Computed values

Formula, Case, Method, Remark, 0 K thermochemical threshold energy [eV]
gas-phase dissociative ionization e⁻ + NbF5(NHMe2) → NbF5⁺ + HNMe2 + 2 e⁻, -, r2SCAN-D4//ωB97X-D3(BJ), not checked against measurements, 14.55
gas-phase dissociative electron attachment e⁻ + MoO2(NH2)(iPr-amd) → MoO2(iPr-amd)⁻ + NH2, "iPr-amd: N,N'-diisopropylacetamidinato", PBE0-D3(BJ)//ωB97X-D3(BJ), not checked against measurements, 1.71